1. Al4Hf2NbC6 (space group #166): GGA-PBEsol average DOS within approximately ±0.4 eV of the Fermi level 0.187 states/eV per atom
2. Mg6ZnAl (space group P3m1), neutral Mg-on-Zn antisite, 72-atom cell: mTASK average DOS within approximately ±0.4 eV of the Fermi level 0.307 states/eV per atom
3. MnCo2Sn (space group #123), neutral Sn on the Mn site, 32-atom cell: r2SCAN+rVV10 average DOS within approximately ±0.4 eV of the Fermi level 0.551 states/eV per atom, spin polarization near E_F -1.99 %, M_tot per cell 38.28 Bohr magnetons, maximum site-projected spin moment 3.516 Bohr magnetons
4. Ge6Si5C (space group #25): GGA-PBEsol average DOS within approximately ±0.4 eV of the Fermi level 0.108 states/eV per atom
5. RhCuAl2 (space group Fm-3m), Si substituting for Al, 1 in 16: r2SCAN+SOC average DOS within approximately ±0.4 eV of the Fermi level 0.348 states/eV per atom
6. Hf6RhSn2 (space group #189): HSE average DOS within approximately ±0.4 eV of the Fermi level 0.589 states/eV per atom
7. TaIrSi (space group #11): r²SCAN average DOS within approximately ±0.4 eV of the Fermi level 0.351 states/eV per atom
8. Pd3Ag2Al (space group #12): r²SCAN average DOS within approximately ±0.4 eV of the Fermi level 0.252 states/eV per atom
9. Sn4GeSi9 (space group #8): LDA average DOS within approximately ±0.4 eV of the Fermi level 0.175 states/eV per atom
10. ScNi9In2 (space group #12), Ga incorporated on the In sublattice, 1 in 6: r²SCAN average DOS within approximately ±0.4 eV of the Fermi level 0.924 states/eV per atom, spin polarization near E_F -39.85 %, M_tot per cell 9.484 Bohr magnetons, maximum site-projected spin moment 0.473 Bohr magnetons
11. Ca6Au5Cu (space group #12): GGA-PBEsol average DOS within approximately ±0.4 eV of the Fermi level 0.633 states/eV per atom
12. ZrMoN2 (space group #187): r²SCAN average DOS within approximately ±0.4 eV of the Fermi level 0.387 states/eV per atom
13. Y6PAs5 (space group #12), neutral As-site vacancy (site 1 of 3), 36-atom cell: GGA-PBEsol average DOS within approximately ±0.4 eV of the Fermi level 0.222 states/eV per atom
14. BaCa2La3Ge3Sn3 (space group #5): HSE03 average DOS within approximately ±0.4 eV of the Fermi level 0.568 states/eV per atom
15. iron carbide (space group #182), neutral O interstitial defect, 24-atom cell: r²SCAN average DOS within approximately ±0.4 eV of the Fermi level 0.549 states/eV per atom, spin polarization near E_F -41.62 %, M_tot per cell 43.18 Bohr magnetons, maximum site-projected spin moment 2.571 Bohr magnetons
16. Ir2CuZn5 (space group I4/mmm), Pd substituting for Ir, 1 in 8: HSE average DOS within approximately ±0.4 eV of the Fermi level 0.276 states/eV per atom
17. Sc6FeTe2 (space group #189), Mn incorporated on the Fe sublattice, 25% Mn: r²SCAN average DOS within approximately ±0.4 eV of the Fermi level 0.912 states/eV per atom
18. CaNbSn (space group #139): HSE average DOS within approximately ±0.4 eV of the Fermi level 0.507 states/eV per atom
19. Ba7Al13 (space group P-3m1), K substituting for Ba (site 2 of 4), 1 in 14: N12 average DOS within approximately ±0.4 eV of the Fermi level 0.471 states/eV per atom
20. Ti3Ru2Cu (space group #123): optB88-vdW average DOS within approximately ±0.4 eV of the Fermi level 0.707 states/eV per atom
21. MgTi4SnC2 (space group #187): optB88-vdW average DOS within approximately ±0.4 eV of the Fermi level 0.610 states/eV per atom
22. Nb6WRh (space group #200): r²SCAN average DOS within approximately ±0.4 eV of the Fermi level 0.942 states/eV per atom
23. MgAgSe2O6 (space group #12), I incorporated on the Se sublattice, 1 in 6: r2SCAN+D3(BJ) average DOS within approximately ±0.4 eV of the Fermi level 0.216 states/eV per atom
24. CaZrIr2 (space group P4/mmm), neutral Ca-on-Zr antisite, 32-atom cell: r²SCAN average DOS within approximately ±0.4 eV of the Fermi level 0.349 states/eV per atom